First-principles data

Compound, Symmetry, Case, Functional, Remark, Result
SnTe, -, ultrathin sheet, DFT-PBE, -, ionization energy 4.1 eV
ordered In₀.₆Ga₀.₄P₀.₂Sb₀.₈, R3m, -, PET-OMAD-S (machine-learned potential), -, elastic constant C44 19.80 GPa
MnFe4Ni11, Cm, -, MACE-MPA-0 (machine-learned potential), -, lowest optical phonon at the zone centre (negative if imaginary) 76.08 cm⁻¹
W2MoS3Se3, -, "sheet, +2.4% uniaxial strain in its plane, at right angles to a shortest lattice vector, other dimensions held", HSE06@PBE, doubtful, electron affinity 3.3 eV
ordered Sc₀.₆In₀.₄N, C2/m, -, DFT-r2SCAN, -, calculated smallest direct gap 1.778 eV
Zr₃CN, R3c, -, DFT (LDA), -, lowest optical phonon at the zone centre (negative if imaginary) 135.5 cm⁻¹
SnSi3O8, P3, -, DFT-PBE, -, calculated smallest direct gap 3.378 eV
YTlO₃, R32, -, DFT-PBE, doubtful: it includes the strain energy of another functional's geometry, energy of formation -2.0 eV/atom
Y₅InN₆, C2/m, -, DFT-PBEsol, -, density 6.342 g/cm³; mean distance to the nearest neighbour 2.397 Å; lattice constant a 11.27 Å; lattice constant b 3.421 Å; lattice constant c 9.674 Å; β of the conventional cell 115.4 °
ordered Mg₀.₅Zn₀.₅Te, R3m, -, SevenNet-l3i5 (machine-learned potential), -, energy of formation -0.7 eV/atom
TiBiRu₂O₆, R3, -, DFT-r2SCAN, doubtful: it includes the strain energy of another functional's geometry, energy of formation -1.5 eV/atom
ordered Ta₀.₅Nb₀.₅C, P6̄m2, -, DFT-PBE, -, density of states within about 0.2 eV of the Fermi level 0.433 states/eV per atom; mean Fermi velocity 6.179 10⁵ m/s
LuFe₆Ge₃Si₃, P6̄m2, -, SevenNet-l3i5 (machine-learned potential), -, elastic constant C44 58.67 GPa
CaCdCo₄O₈, F4̄3m, "biaxial ε∥ = -2%, (001) plane", SevenNet-0 (machine-learned potential), -, volume 11 Å³/atom
ZrMoSe₄, -, "ultrathin sheet, uniaxially strained in-plane by +2%, normal to a shortest lattice vector, remaining dimensions unchanged", DFT-PBEsol, -, mean distance to the nearest neighbour 2.573 Å; height between the outermost atoms 3.411 Å; shortest distance from Zr to its first shell of neighbours 2.644 Å; longest distance from Zr to its first shell of neighbours 2.727 Å
ordered Sc₀.₂₅Al₀.₂₅In₀.₅N, P2/m, "biaxial ε∥ = +2%, (001) plane", DFT-PBEsol, -, "energy relative to the unstrained cell 11.42 meV/atom; mean in-plane stress, positive in tension 8.080 GPa"
L10 NiFe, P4/mmm, "biaxial ε∥ = -0.75%, (001) plane", PET-OMat-S (machine-learned potential), -, "energy relative to the unstrained cell 0.871 meV/atom; mean in-plane stress, positive in tension -1.700 GPa"
Pt₂PdNiSi₄, Pm, "biaxial ε∥ = +2.4%, (100) plane", DFT-PBE, -, lattice constant a 5.392 Å; lattice constant b 3.628 Å; lattice constant c 6.115 Å; density 9.267 g/cm³; mean distance to the nearest neighbour 2.411 Å; shortest distance from Si to its first shell of neighbours 2.369 Å
SrPbZr₂O₆, Pmm2, [010] axis strained uniaxially by +1%, DFT-PBEsol, -, lattice constant a 4.107 Å; lattice constant b 8.343 Å; lattice constant c 4.198 Å; density 6.618 g/cm³; mean distance to the nearest neighbour 2.151 Å; shortest distance from O to its first shell of neighbours 1.994 Å
HfW₂Mo₃N₆, P3̄m1, 4 GPa, PET-OMat-S (machine-learned potential), -, volume 10 Å³/atom
VNb₂TaO₈, Cmmm, -, DFT-PBE, -, net moment 0.3 μB/atom
KZnAs, P6₃mc, -, AM05, -, calculated smallest direct gap 0.170 eV
Mg2TiSn3O10, Cm, "+2.25% biaxial strain in the (001) plane, other dimensions held", MACE-MPA-0 (machine-learned potential), -, "energy relative to the unstrained cell 13.61 meV/atom; mean in-plane stress, positive in tension 6.995 GPa"
ordered PbZrSe₁.₅Te₁.₅, Amm2, -, rev-vdW-DF2, -, volume 33 Å³/atom
ordered Si₀.₅Ge₀.₅, Imm2, "ε_biax = +2% in the (001) plane, all other strains zero", B3PW91, -, calculated smallest direct gap 1.082 eV
CuCrNI, R3m, 2 GPa, rev-vdW-DF2, not the ground state, density of states within about 0.2 eV of the Fermi level 0.564 states/eV per atom; mean Fermi velocity 2.375 10⁵ m/s; spin polarisation near the Fermi level 65.66 %; largest spin moment on one atom 2.959 μB
TiSiO₄, C2, -, DFT-PBEsol, -, calculated smallest direct gap 3.942 eV
CoPd, R3̄m, 1.5 GPa, MEAM (force field), -, volume 13 Å³/atom
NbReMo₂Se₈, Imm2, -, optB88-vdW, -, volume 22 Å³/atom
ordered AlP₀.₂₅As₀.₇₅, R3m, -, DFT-PBEsol, -, hole mass (harmonic mean over directions) 0.264 m_e
Pb4P, I4/mmm, -, rSCAN, -, density of states within about 0.2 eV of the Fermi level 0.407 states/eV per atom
Ge2InGaTe5, P3m1, "+2% biaxial strain in the (0001) plane, other dimensions held", rev-vdW-DF2, -, "energy relative to the unstrained cell 6.281 meV/atom; mean in-plane stress, positive in tension 1.751 GPa"